Calculated properties

CsCl-type CaTl was studied in r2SCAN + Boltzmann transport with electron-phonon scattering (remark: this method missed its lab check), where its intrinsic (phonon-limited) resistivity ρ at 295 K equals 15.9 μΩ cm and its EMFP at 295 K (ρλ product / phonon-limited resistivity) equals 7.38 nm.
Within r2SCAN + Boltzmann transport with electron-phonon scattering, L21 AgAuZn2 (remark: this method missed its lab check) is found to have an intrinsic (phonon-limited) resistivity ρ at 295 K of 6.49 μΩ cm and an EMFP at 295 K (ρλ product / phonon-limited resistivity) of 13.1 nm.
LuOs2Si2 in I4/mmm was studied in PBEsol + Boltzmann transport (remark: the same calculation in r2SCAN missed its lab check), where its electron-phonon resistivity at 295 K along [100] equals 18.2 μΩ cm, its ρph along the c axis at 295 K equals 14.5 μΩ cm and its direction-averaged phonon-limited resistivity at 295 K equals 16.8 μΩ cm.
Within RPBE + Boltzmann transport, CrB-type TaB (remark: the same calculation in r2SCAN missed its lab check) is found to have an electron-phonon resistivity at 295 K along [100] of 12.4 μΩ cm, a ρb(295 K), phonon-limited of 8.67 μΩ cm, a ρph along the c axis at 295 K of 8.28 μΩ cm and a direction-averaged phonon-limited resistivity at 295 K of 9.47 μΩ cm.
cubic Laves phase Al2Lu in Fd-3m was studied in RPBE + Boltzmann transport (remark: the same calculation in r2SCAN missed its lab check), where its intrinsic (phonon-limited) resistivity ρ at 295 K equals 23.0 μΩ cm, its intrinsic (phonon-limited) resistivity ρ at 373 K equals 29.6 μΩ cm and its intrinsic (phonon-limited) resistivity ρ at 673 K equals 51.9 μΩ cm.
Within r2SCAN + Boltzmann transport, orthorhombic Cu3Ge (with the a axis shorter than b) (remark: this method missed its lab check) is found to have an electron-phonon resistivity at 295 K along [100] of 6.16 μΩ cm, a ρb(295 K), phonon-limited of 7.48 μΩ cm, a ρph along the c axis at 295 K of 9.19 μΩ cm and a direction-averaged phonon-limited resistivity at 295 K of 7.41 μΩ cm.
Within RPBE + Boltzmann transport, NaCl-type ZrP (remark: the same calculation in r2SCAN missed its lab check; the mean free path is too short for Boltzmann transport to be reliable) is found to have an intrinsic (phonon-limited) resistivity ρ at 295 K of 29.4 μΩ cm, an intrinsic (phonon-limited) resistivity ρ at 373 K of 37.5 μΩ cm and an intrinsic (phonon-limited) resistivity ρ at 673 K of 66.3 μΩ cm.
Within r2SCAN + Boltzmann transport with electron-phonon scattering, Zr2Cd in I4/mmm (remark: this method missed its lab check) is found to have an electron-phonon resistivity at 295 K along [100] of 39.4 μΩ cm, a ρph along the c axis at 295 K of 45.8 μΩ cm, an electron-phonon resistivity ρe-ph at 295 K (inverse of the orientationally averaged conductivity) of 41.3 μΩ cm and an EMFP at 295 K (ρλ product / phonon-limited resistivity) of 3.22 nm.
B2 ScZn in Pm-3m was studied in PBEsol + Boltzmann transport with electron-phonon scattering (remark: the same calculation in r2SCAN missed its lab check), where its intrinsic (phonon-limited) resistivity ρ at 295 K equals 24.0 μΩ cm and its EMFP at 295 K (ρλ product / phonon-limited resistivity) equals 4.22 nm.
L12 LaPd3 in Pm-3m was studied in PBEsol + Boltzmann transport with electron-phonon scattering (remark: the same calculation in r2SCAN missed its lab check), where its intrinsic (phonon-limited) resistivity ρ at 295 K equals 7.25 μΩ cm and its EMFP at 295 K (ρλ product / phonon-limited resistivity) equals 25.8 nm.
Within RPBE + Boltzmann transport, Au in Fm-3m is found to have an intrinsic (phonon-limited) resistivity ρ at 295 K of 3.29 μΩ cm, an intrinsic (phonon-limited) resistivity ρ at 373 K of 4.18 μΩ cm and an intrinsic (phonon-limited) resistivity ρ at 673 K of 7.56 μΩ cm.
Within r2SCAN + Boltzmann transport with electron-phonon scattering, ZrCd in P4/nmm (remark: this method missed its lab check) is found to have an electron-phonon resistivity at 295 K along [100] of 26.0 μΩ cm, a ρph along the c axis at 295 K of 39.0 μΩ cm, an electron-phonon resistivity ρe-ph at 295 K (inverse of the orientationally averaged conductivity) of 29.2 μΩ cm and an EMFP at 295 K (ρλ product / phonon-limited resistivity) of 4.73 nm.